Simulation summary

| Compound | Symmetry | Functional | Result |
|---|---|---|---|
| In2PdPt2Ti3Zn | Amm2 | r2SCAN | Zn quadrupolar coupling constant C_Q (absolute value) 10.8 MHz; max. NQR freq. (Zn) 3.06 MHz; In-site V_zz 7.63 ×10²¹ V/m²; EFG asymmetry parameter η at the In site 0.33; In quadrupolar coupling constant C_Q (absolute value) 143 MHz; max. NQR freq. (In) 23.5 MHz |
| HfIrAl | P-62m | r2SCAN | Al quadrupolar coupling constant C_Q (absolute value) 3.19 MHz; max. NQR freq. (Al) 0.895 MHz |